DFT results

formula  space group  theory  ΔEf [eV per atom]
Al6BAs7  No. 160  r2SCAN meta-GGA  -0.45